Ta2GaC MAX phase (P6_3/mmc), Ag at the Ta position (Ag_{Ta}), 1 of 16 replaced; DFT (r2SCAN); ΔE_sub 3.16 eV
NiAgZn4, (100) film, ~13 Å thick ({001} of the parent tetragonal lattice), outermost Zn replaced by Cd; DFT (r2SCAN); density of states within about 0.2 eV of the Fermi energy 0.368 states/eV per atom